- copper (Cu) in Fm-3m, pair of substitutional P and S atoms on the Cu sublattice, 108-site supercell, 3.14 Å apart, on lattice sites 2.53 Å apart, sharing no host neighbours: RPBE on rescaled r2SCAN geometries (remark: the same calculation in r2SCAN missed its lab check on indium's pairs in Cu and Ag) binding energy of the complex (positive if association is favoured) 0.161 eV